Computed values

vertically stacked bilayer of HfSSe over GaSe (HfSSe ordered Se-Hf-S from below) in AbbA CaB stacking, sites lettered from the bottom, anions in capitals, strained to a common lattice by HSE06 on r²SCAN+rVV10 geometries (remark: not checked against measurements) → calculated band gap 1.39 eV
zinc blende AlN with Be on 12.5% of the cation sites and Ti on 12.5% of the cation sites, stress-free, one quasi-random Al36Be6Ti6N48 cell by r²SCAN+rVV10 (remark: the same calculation in HSE06 missed its lab check) → calculated band gap (counting any defect levels) 2.55 eV